Simulation summary

DFT (r2SCAN) gives a neutral missing Rh atom (v_Rh) (12-fold site) in monoclinic Rh3PtGa2 (#10) (relative to the pure elements, supercell of 24 atoms) a formation energy E_f of 1.20 eV.
SevenNet-l3i5 (machine-learned potential) gives a neutral Al vacancy (site 1 of 3) in Ba2Ag3Al4Sn (P-4m2) (30-atom cell, from the pure elements) a formation energy E_f of 0.90 eV.
DFT (r2SCAN) gives a neutral missing Mg atom (v_Mg) in rhombohedral Mg2LaNi9 (#166) (relative to the pure elements, supercell of 36 atoms) a formation energy E_f of 2.51 eV.
hybrid DFT (HSE06) gives neutral antisite Ni on the As sublattice (Ni_As) in tetragonal YNi4As2 (#136) (relative to the pure elements, supercell of 28 atoms) (remark: doubtful: it includes the strain energy of another functional's geometry) a formation energy E_f of 2.65 eV.